First-principles data

Task: estimate the r2SCAN+rVV10 result for Ga2SnTe (space group I-42d, No. 122).
Answer: V/N 29.6 Å³ per atom

Task: estimate the hybrid DFT (HSE06) result for ordered GaAs0.25P0.75 (space group P-43m, No. 215).
Answer: V/N 21.0 Å³ per atom

Q: What does r2SCAN+rVV10 give for Tl2Zr(BO3)2 (space group R-3m)?
A: The V/N is 14.0 Å³ per atom.

Task: estimate the DFT (r2SCAN) result for Ca3SnTe4 (space group R-3m, No. 166).
Answer: V/N 32.7 Å³ per atom